Crystal & System & Functional & Remark & Forward activation energy [eV] & ETS − EFS [eV] & Reaction energy ΔEr (EFS − EIS) [eV] \\
\hline
SiO2 on Si(001), model 2 & Si dangling bond (backed by three Si, a model of the Pb1 centre) near the interface, 1.1 Å into the Si from interface 2, total charge 0, reaction: Si• + H2 → Si-H + H & HISS & one path at one site in one model; the released atom ends up bonded, not free; the same calculation in HSE06 missed its lab check & 1.21 & 0.80 & 0.41 \\